Calculated properties

- amorphous Si3N4 terminated with 4.3 F atoms and 4.3 NH groups per nm², etch step (*N)2SiF2 + CH3F(g) → (*N)SiF3 + *N(CH3) (CH3F breaking the Si-N back bond; once the site has reacted with 1 HF), at the Si that starts bonded to F at 1.58, F at 1.58, N at 1.72 and N at 1.74 Å, whose 1.72 Å bond breaks, 1.16 nm² cell: HSE06-D3(BJ)//r2SCAN+rVV10 (remark: not checked against measurements; one patch of a glass that a learned potential made; one site of one small amorphous model; the surface is metastable, as it has a lower form) binding energy of the reactant to the surface (negative if bound) -0.36 eV, reaction energy at the most favourable site found (product relative to separated reactants) -1.25 eV
- zincblende Ge0.5Si0.5, vanadium substitutional on Ge: DFT-r2SCAN Bader charge on V for defect charge state q = -1 0.94 e
- amorphous indium gallium zinc oxide with an atomic ratio of In:Ga:Zn = 2:3:1, O atom (bonded to 1 In, 1 Ga and 1 Zn; 3.35 Å from the defect) at an O vacancy holding two H (charge 0; as two H on metals; the missing O was bonded to 1 In and 2 Ga; nearest metals Ga at 1.8 Å, In at 2.1 Å, Ga at 2.5 Å, Zn at 3.3 Å and Ga at 3.4 Å): HSE06 on r2SCAN geometries (remark: such values missed their lab check; a learned potential made the glass) ¹⁷O quadrupole coupling C_Q (eQV_zz/h) 5.54 MHz
- Cu–Hg pair (neutral atoms, isolated), lowest electronic state found, relative to the separate atoms: scalar-relativistic ωB97M-V (remark: not checked against measurements) interaction energy ΔE_int at 0.8 Å 482.2 eV, interaction energy ΔE_int at 0.9 Å 296.4 eV, interaction energy ΔE_int at 1 Å 187.4 eV, interaction energy ΔE_int at 1.1 Å 120.4 eV, interaction energy ΔE_int at 1.2 Å 77.83 eV, interaction energy ΔE_int at 1.3 Å 50.11 eV
- gas-phase ion-pair formation e⁻ + InMe2(GeH3) → InMe(GeH3)⁺ + CH3⁻ + e⁻: r2SCAN-D4//ωB97X-D3(BJ) (remark: not checked against measurements) Eth (thermochemical, 0 K) 8.54 eV
- amorphous gallium zinc oxide with an atomic Ga:Zn ratio of 2:1, O atom (of a hydroxyl; neighbours Ga at 2.00 Å (which has 3 O), Ga at 2.03 Å (5 O); H at 0.967 Å; 0.97 Å from the defect) at interstitial H (charge -1; as a hydroxyl; nearest metals Ga at 2.5 Å, Ga at 2.5 Å, Zn at 2.6 Å, Zn at 2.7 Å and Ga at 3.1 Å): r2SCAN ΔSCF (remark: a learned potential made the glass; metals trap two of the electrons, and in HSE06 such forms are almost never as stable as charge +1; includes a lasting rearrangement of the glass; without the cell's charged background, about 0.2 eV higher per unit of positive charge) O 1s XPS binding energy shift vs. the mean over O atoms in the defect-free film 0.59 eV
- dissociation of adsorbed SiH4 into adsorbed SiH3 and H on Si-precovered Rh(111) (9.9 Si atoms per nm²), 1.01 nm² cell: r2SCAN+rVV10//rev-vdW-DF2 (remark: not checked against measurements; the slab's lower magnetic state isn't used) reaction energy at infinite separation of the adsorbed species -1.36 eV
- RuF2(OH)3(H2O)⁻ (aq), octahedral, triplet: ωB97M-V/SMD//B3LYP-D4 with no outer waters HOMO energy level (E_HOMO) -9.230 eV, LUMO energy (may be a diffuse state) -0.481 eV, ΔG_solv (implicit solvent) -338.6 kJ mol⁻¹, dipole moment in the center-of-mass frame 7.25 D
- reaction 1.321 TaSi2(s) + TaBr5(g) → 0.4643 Ta5Si3(s) + 5/4 SiBr4(g): r2SCAN+rVV10//rev-vdW-DF2 (remark: this method missed its lab check, putting depositions too far uphill) ΔE_rxn (electronic) -0.16 eV, Gibbs reaction energy at 200 °C, all gases at 1 bar each -0.28 eV, Gibbs reaction energy at 300 °C, all gases at 1 bar each -0.31 eV, Gibbs reaction energy at 400 °C, all gases at 1 bar each -0.33 eV
- CHNH adsorbed on Al/Sc-terminated Al3Sc(111): rev-vdW-DF2 q_ads (Bader) -1.52 e, adsorption-induced work function change at a coverage of one adsorbate per 1.16 nm² -0.34 eV, highest-frequency harmonic mode of the adsorbate 3345 1/cm
- B at the Σ9 (221)[1-10] symmetric tilt grain boundary in bcc Mo, one solute atom per 0.89 nm²: DFT-r2SCAN (remark: this method missed its lab check) E_seg at the most stable segregation site, relative to an interstitial site in bulk Mo (negative if bound) -2.95 eV
- CH3NH2/PtSi(011), Si-terminated, axes b < a < c: rev-vdW-DF2 (remark: this method missed its lab check) adsorbate binding energy (negative = attractive) -1.51 eV, formation energy taking CH4(g), NH3(g) and H2(g) as reference states -0.47 eV